Calculations on cubic Cs2MnVCl6 (space group Fm-3m, cubic) with PBE yield a heat of formation of -1.51 eV atom⁻¹.
With r2SCAN, we obtain for rhombohedral ordered ScAs0.25P0.75 (space group R-3m, rhombohedral) a heat of formation of -1.67 eV atom⁻¹.
Calculations on hexagonal TaIr3B2 (space group P6/mmm, hexagonal) with PBE yield a heat of formation of -0.23 eV atom⁻¹.
With r2SCAN, we obtain for TiMoC2 (space group I41/amd) a heat of formation of -0.50 eV atom⁻¹.
With r2SCAN+U, we obtain for monoclinic LiMoF4 (space group P2/m, monoclinic) a heat of formation of -2.83 eV atom⁻¹.
With PBE, we obtain for fergusonite LuNbO4 a heat of formation of -3.12 eV atom⁻¹.
Calculations on triclinic CH4O2Se (space group P-1, triclinic) with r2SCAN+D4 yield a heat of formation of -0.46 eV atom⁻¹.
Calculations on tetragonal KFePdF6 (space group P4mm, tetragonal) with HSE06 yield a heat of formation of -2.28 eV atom⁻¹.